zinc-blende GeSi (F-43m), Pt on Si's site by DD-RSH-CAM (remark: unreliable, as a larger cell changes the relaxation energy greatly) → mean phonon energy of the q → q + 1 hole-capture transition with q = -1 30 meV